Calculated properties

crystal  system  method  remark  stable charge state for E$_F$ from E$_V$ to E$_C$ in Si$_{0.5}$Ge$_{0.5}$ [e]
SiO2 on Si0.5Ge0.5(001) strained to Si  Si dangling bond (backed by two Si and one Ge, a centre of the Pb family) with added F near the interface, 0.9 Å into the Si0.5Ge0.5 from interface 1  TASK  one site in one model; shallow levels aren't counted; a lower structure may be missing  0.00